monoclinic ZrTi2VC2N2 (#10)
functional: PBE
density of states within about 0.4 eV of the Fermi level: 0.416 states/eV per atom
energy of mixing from Ti3VC2N2 and Zr3VC2N2 in the R-3m structure: 42.96 meV/atom

SnSi4Ge5 (R3m), neutral Ge vacancy (site 4 of 5), 30-atom cell
functional: PBEsol
density of states within about 0.4 eV of the Fermi level: 0.203 states/eV per atom

trigonal Ir3Ni2PtCu3 (#157)
functional: WC
density of states within about 0.4 eV of the Fermi level: 1.168 states/eV per atom
spin polarisation near the Fermi level: -13.62 %
largest spin moment on one atom: 0.578 μB

tetragonal RhCoAl2 (#123)
functional: PBEsol
density of states within about 0.4 eV of the Fermi level: 0.390 states/eV per atom
largest spin moment on one atom: 0.019 μB
spin polarisation near the Fermi level: 12.20 %

Fe7CoNi6 (P4/mmm), Cu substituting for Ni (site 2 of 3), 8.33% Cu
functional: PBEsol
density of states within about 0.4 eV of the Fermi level: 0.947 states/eV per atom

monoclinic TaZrS4 (#10), neutral Ta antisite on the Zr site (TaZr), 24-atom simulation cell
functional: r2SCAN
density of states within about 0.4 eV of the Fermi level: 0.384 states/eV per atom

tetragonal Ta4CoNi (#97)
functional: PBEsol
density of states within about 0.4 eV of the Fermi level: 0.904 states/eV per atom

monoclinic ordered Hf0.25Ti0.75Si (#6), Al replacing Si (AlSi) (site 1 of 4), dopant: Al, 25%
functional: PBEsol
density of states within about 0.4 eV of the Fermi level: 0.496 states/eV per atom

cubic Ag6SbAsO8 (#195)
functional: LDA
density of states within about 0.4 eV of the Fermi level: 0.344 states/eV per atom
energy of mixing from Ag3AsO4 and Ag3SbO4 in the P-43n structure: 5.659 meV/atom

trigonal MoSi3C4 (#156), neutral C interstitial (C_i), 32-atom simulation cell
functional: RPBE
density of states within about 0.4 eV of the Fermi level: 0.242 states/eV per atom

hexagonal In7Bi (#187)
functional: PBE+D3
remark: doubtful: the k-mesh, or the interpolation on it, may be too coarse
density of states within about 0.4 eV of the Fermi level: 0.508 states/eV per atom

tetragonal SrTl (#123), +2.4% biaxial strain in the (001) plane
functional: PBE
density of states within about 0.4 eV of the Fermi level: 0.573 states/eV per atom

triclinic ordered TaWSe3.5Te0.5 (#1)
functional: LAK
density of states within about 0.4 eV of the Fermi level: 0.423 states/eV per atom

cubic Fe3AlH (#221), Cd replacing Al (CdAl), dopant: Cd, 25%
functional: PBEsol
density of states within about 0.4 eV of the Fermi level: 0.678 states/eV per atom
spin polarisation near the Fermi level: -64.16 %
net spin moment of the cell: 25.34 μB
largest spin moment on one atom: 2.129 μB

hexagonal ZrN (#194), C replacing N (CN), dopant: C, 25%
functional: revPBE
density of states within about 0.4 eV of the Fermi level: 0.280 states/eV per atom

trigonal Ga6N5As (#156), neutral N vacancy (VN) (site 4 of 5), 36-atom simulation cell
functional: PBEsol
density of states within about 0.4 eV of the Fermi level: 0.179 states/eV per atom

orthorhombic Al3N2As (#44), neutral As vacancy (VAs), 30-atom simulation cell
functional: PBE
density of states within about 0.4 eV of the Fermi level: 0.108 states/eV per atom

monoclinic ordered LiMg0.5Zn0.5Ag2 (#12)
functional: PBE
density of states within about 0.4 eV of the Fermi level: 0.303 states/eV per atom

rhombohedral ordered In0.5Ga0.5As0.75Sb0.25 (#160), neutral In vacancy (VIn) (site 2 of 2), 32-atom simulation cell
functional: LDA
density of states within about 0.4 eV of the Fermi level: 0.277 states/eV per atom

monoclinic LiScTaS4 (#10), Cl replacing S (ClS) (5-fold site), dopant: Cl, 12.5%
functional: PBEsol
density of states within about 0.4 eV of the Fermi level: 0.255 states/eV per atom

monoclinic Si6C5Ge (#8), Ga replacing Si (GaSi) (site 2 of 6), dopant: Ga, 8.33%
functional: PBE
density of states within about 0.4 eV of the Fermi level: 0.057 states/eV per atom

monoclinic ordered Ge0.5Si3Sn0.5C3 (#8)
functional: GFN1-xTB (tight binding)
density of states within about 0.4 eV of the Fermi level: 0.070 states/eV per atom

hexagonal YSi2, Hf replacing Y (HfY), 1 in every 12 substituted
functional: PBEsol
density of states within about 0.4 eV of the Fermi level: 0.514 states/eV per atom

monoclinic ordered Zr0.5Ti0.5H2 (#12), neutral Ti vacancy (VTi), 24-atom simulation cell
functional: r2SCAN
remark: doubtful: the average over energy may be far from the value at the Fermi level itself, and can even change the other way
density of states within about 0.4 eV of the Fermi level: 0.278 states/eV per atom